Calculated properties

PET-OMat-S (machine-learned potential) run on hexagonal ordered NbS0.5Se1.5 in P-6m2, No. 187, neutral interstitial nitrogen atom (N_i), 36-atom cell, μi = μi(pure element) (remark: doubtful: it includes the strain energy of another functional's geometry) finished: formation energy E_f = 1.36 eV
r²SCAN run on tetragonal ordered In0.5Al0.5P0.5As0.5 in P-4m2, No. 115, neutral aluminum on the arsenic site (Al_As), 32-atom cell, μi = μi(pure element) finished: formation energy E_f = 3.22 eV